Simulation summary

hybrid DFT (HSE06) run on rutile MgF₂ finished: theoretical VBM–CBM gap = 9.3 eV; vs experiment: optical gap 11.8 eV (single crystal)
LDA (VWN) run on rutile GeO2 [P42/mnm], +1.5% biaxial strain in the (001) plane finished: theoretical VBM–CBM gap = 1.0 eV; vs experiment: unstrained GeO2 (rutile, P42/mnm): optical gap 5.35 eV (direct-allowed transition)
DFT (LDA) run on Sc₂O₃ [R-3c, No. 167] finished: theoretical VBM–CBM gap = 4.0 eV; vs experiment: Sc2O3 (Ia-3): band gap 5.7 eV
GW (G0W0@PBE) run on AgI [F-43m, No. 216], (001) in-plane biaxial strain of +1.5% finished: theoretical VBM–CBM gap = 2.3 eV; vs experiment: unstrained AgI (zincblende, F-43m): band gap 2.8 eV
PBE0 run on Cd₂SeTe [R3m, No. 160] finished: theoretical VBM–CBM gap = 1.7 eV
vdW-DF-cx run on MgZnSn2O6 [R3] finished: theoretical VBM–CBM gap = 1.8 eV
optB88-vdW run on Sn₂Au₃Co₃ [R3m, No. 160] finished: theoretical VBM–CBM gap = 0.0 eV
HSE06@PBE run on glaserite-type K3NaSe2O8 [P-3m1] finished: theoretical VBM–CBM gap = 6.0 eV
PBE+D3(BJ) run on MgCd3Zn3Se7 [R3m] finished: theoretical VBM–CBM gap = 0.8 eV
r2SCAN+rVV10 run on wurtzite HgTe [P63mc] finished: theoretical VBM–CBM gap = 0.0 eV; vs experiment: HgTe (phase not stated): band gap 0.0 eV (zero-gap material)
HSE06@PBE run on Hf₃S₄Se₂, 2D sheet, biaxial strain ε∥ = +1.5% finished: theoretical VBM–CBM gap = 2.0 eV
hybrid DFT (HSE06) run on Hf2ZrSSe5 [P3m1], +0.8% biaxial strain in the (0001) plane finished: theoretical VBM–CBM gap = 1.0 eV